DFT results

Task: estimate the r²SCAN+rVV10 result for Rb2NpI4Br2 in C2/m.
Answer: hole mass (at 17° from the normal to the bc plane) 1.3 m_e, hole mass (along b) 1.5 m_e and hole mass (at 17° from c) 5.9 m_e

Task: estimate the r2SCAN result for K<sub>2</sub>TlLaO<sub>4</sub> in No. 10.
Answer: electron density of states mass 0.38 m_e, effective density of conduction states at 300 K 5.9e+18 per cm³, distance to the next conduction band 3.29 eV, hole mass 3.7 m_e, hole density of states mass 4.6 m_e and effective density of valence states at 300 K 2.5e+20 per cm³

Task: estimate the r2SCAN result for CsNaSeF6 in P312.
Answer: mean Bader charge (Cs) 0.95 e, mean Bader charge (Na) 0.91 e, mean Bader charge (Se) 2.33 e and mean Bader charge (F) -0.70 e

Task: estimate the r2SCAN result for Y<sub>5</sub>NiRh<sub>4</sub> in No. 123.
Answer: permittivity at 633 nm (ε1) -4.4 and permittivity at 633 nm (ε2) 9.0

Task: estimate the r2SCAN result for ScRhCu2 in P4/mmm.
Answer: bulk modulus 151 GPa

Q: What does r2SCAN give for Sr<sub>2</sub>Ga<sub>2</sub>Al in No. 12?
A: The elastic constant (C11) is 62.5 GPa, the elastic constant (C12) is 33.2 GPa, the elastic constant (C13) is 15.1 GPa, the elastic constant (C22) is 66.9 GPa, the elastic constant (C23) is 28.8 GPa and the elastic constant (C33) is 76.1 GPa.

Task: estimate the r²SCAN+rVV10 result for HgIn<sub>2</sub>TeS<sub>3</sub> in No. 1.
Answer: mean Bader charge (Hg) 0.44 e, mean Bader charge (In) 1.19 e, mean Bader charge (Te) -0.32 e and mean Bader charge (S) -0.84 e

Q: What does r2SCAN give for CoPd<sub>2</sub> in No. 139?
A: The magnetisation is 0.77 T and the spin polarisation at Fermi level is -61 %.